Simulation summary

Task: estimate the PBEsol ΔSCF on r²SCAN geometries result for Be on Ga's site next to interstitial Li in β-Ga2O3 (C2/m) (charge 0, on the Ga site with 4 O at 1.84 to 1.87 Å, atom: Be with 3 O at 1.55 to 1.59 Å and 1 Li at 2.27 Å, part of the defect) (remark: such values missed their lab check, which had only other elements).
Answer: Be 1s core-level shift with respect to Be_Ga in the -1 charge state 0.46 eV